DFT results

Formula, Symmetry, Method, Remark, Formation energy [eV per atom]
Fe4STe3, P4mm, r²SCAN+rVV10, -, -0.13
trigonal barium magnesium tantalum selenide (Ba3MgTa2Se9), P-3m1, HSE06 hybrid DFT, -, -1.41
Al2Nb2C3, C2/m, r2SCAN meta-GGA, -, -0.12
rhombohedral barium oxide (Ba4O3), R-3m, optB88-vdW, doubtful: it includes the strain energy of another functional's geometry, -2.50
cubic strontium phosphide (SrP6), Pm-3m, PET-OMat-S (machine-learned potential), -, 0.44
monoclinic AlGa5N3P3, Cm, optPBE-vdW, doubtful: it includes the strain energy of another functional's geometry, -0.40
Y8AsP3Sb4, I4/mmm, vdW-DF-C09, doubtful: it includes the strain energy of another functional's geometry, -1.39
trigonal Ga4NP2As, P3m1, r2SCAN meta-GGA, -, -0.32